{"compound": "delafossite CuLaO2", "system": "temperature: 300", "method": "DFT-r2SCAN", "lattice thermal conductivity in its best direction at 300 K by the Boltzmann equation in r2SCAN [W/(m K)]": 20.28, "mean lattice thermal conductivity with one isotope of each element at 300 K by the Boltzmann equation in r2SCAN [W/(m K)]": 15.04, "share of the heat-carrying phonons' scattering that is by four-phonon collisions at 300 K by the Boltzmann equation in r2SCAN [%]": 18.8, "free path beyond which half of the heat is carried at 300 K by the Boltzmann equation in r2SCAN [nm]": 165.3, "lattice thermal conductivity along a at 300 K by the Boltzmann equation in r2SCAN [W/(m K)]": 12.34, "lattice thermal conductivity along b at 300 K by the Boltzmann equation in r2SCAN [W/(m K)]": 12.34}
{"compound": "GaN", "method": "evGW0 from r2SCAN", "least direct gap by evGW0 [eV]": 3.64, "experimental value": "band gap 3.45 eV (298 K, direct)"}
{"compound": "TiHfO4", "space_group": "P2_1/c, #14", "method": "DFT-HSE06", "computed band gap [eV]": 4.7, "experimental value": "TiHfO4 (orthorhombic, Pbcn): optical gap 3.42 eV (nanostructure, nanocrystalline sputtered film, allowed indirect transition, optical transmission)"}
{"compound": "Hf3NdS6", "space_group": "I4_1/amd, #141", "method": "r2SCAN+rVV10, from the optical spectrum", "plasma energy of the free electrons [eV]": 2.50}
{"compound": "WLa2O6", "space_group": "P31c, #159", "method": "r2SCANh", "electronic permittivity": 4.74, "lowest optical vibration at Γ [cm⁻¹]": 60, "highest vibration at Γ, with the longitudinal shift [cm⁻¹]": 811}
{"compound": "AlSi2P", "space_group": "R3m, #160", "method": "DFT-HSE06", "volume [Å³/atom]": 20}
{"compound": "VNiO3", "space_group": "P-1, #2", "method": "r2SCANh", "magnetic moment [μB/atom]": 0.0}
{"compound": "ScAlN2", "space_group": "P3m1", "method": "DFT-r2SCAN", "volume [Å³/atom]": 11}
{"compound": "AlCs2OHF5", "space_group": "C2/m, #12", "method": "r2SCAN+rVV10", "formation energy [eV/atom]": -3.0}
{"compound": "Sc4KB4O2N", "space_group": "P-3m1, #164", "system": "spin-orbit: if heavy", "method": "DFT-r2SCAN", "resistivity at 300 K of a square wire 8 nm wide in r2SCAN, with any correction for spin-orbit coupling [μΩ cm]": 68.0}
{"compound": "YBO3", "space_group": "R-3c, #167", "system": "temperature: 300, grain: 20", "method": "Boltzmann equation in PET-MAD, on a structure that the potential relaxed and DFT didn't", "share of the lattice thermal conductivity that is tunnelling between modes at 300 K by the Boltzmann equation in a learned potential [%]": 5.47, "share of the heat-carrying phonons' scattering that is by four-phonon collisions at 300 K by the Boltzmann equation in a learned potential [%]": 7.2, "free path beyond which half of the heat is carried at 300 K by the Boltzmann equation in a learned potential [nm]": 14.5, "lattice thermal conductivity along a at 300 K by the Boltzmann equation in a learned potential [W/(m K)]": 6.70, "lattice thermal conductivity along b at 300 K by the Boltzmann equation in a learned potential [W/(m K)]": 6.70, "lattice thermal conductivity along c at 300 K by the Boltzmann equation in a learned potential [W/(m K)]": 7.25}
{"compound": "Hf4SiB7", "space_group": "P-6m2", "method": "DFT-r2SCAN", "volume [Å³/atom]": 11}
{"compound": "half-Heusler FeNbSb", "method": "DFT-r2SCAN", "formation energy [eV/atom]": -0.3}
{"compound": "ZnMgSi2As4", "space_group": "I-4, #82", "method": "DFT-r2SCAN", "lattice thermal conductivity in its best direction at 300 K by the Boltzmann equation in r2SCAN [W/(m K)]": 16.33}
{"compound": "Lu5BiPtSn5O21", "space_group": "P-3m1", "method": "DFT-r2SCAN", "volume [Å³/atom]": 12}
{"compound": "Rh2Sb", "space_group": "Fm-3m, #225", "system": "(210)-oriented surface", "method": "DFT-r2SCAN", "surface energy [J/m2]": 1.4}
{"compound": "Cu2O", "space_group": "Pn-3m, #224", "method": "r2SCAN's bands fitted to HSE06's (with spin-orbit coupling)", "band gap of the bands used, in HSE06 with spin-orbit coupling, negative for an overlap [eV]": 1.92}
{"compound": "Pt3Ti2Zr3", "space_group": "P6_3/mcm, #193", "method": "DFT-r2SCAN", "bulk modulus [GPa]": 163}
{"compound": "Ta4Sr5O15", "space_group": "P-3m1, #164", "method": "DFT-HSE06", "volume [Å³/atom]": 13}
{"compound": "CuTe3", "space_group": "Im-3m, #229", "system": "(111)-oriented surface", "method": "r2SCAN+rVV10", "remark": "perhaps lowered by a distortion", "surface energy [J/m2]": 0.3}
{"compound": "Mo3Ta3N4", "space_group": "P4mm, #99", "method": "DFT-r2SCAN", "magnetic moment [μB/atom]": 0.0}
{"compound": "orthorhombic Sb2Se3", "space_group": "Pnma", "method": "r2SCAN+rVV10, without spin-orbit coupling, averaged at 300 K, over all directions", "mean hole mass [mₑ]": 0.91}
{"compound": "Bi3Pb", "space_group": "R3m, #160", "system": "spin polarisation off", "method": "r2SCAN+rVV10", "volume [Å³/atom]": 34}
{"compound": "MoHf5N6", "space_group": "C2/m, #12", "method": "DFT-r2SCAN", "density [g/cm³]": 13.04, "energy above competing phases [meV/atom]": 105, "cohesive energy [eV/atom]": 7.16, "states at Fermi level [per eV per atom]": 0.37}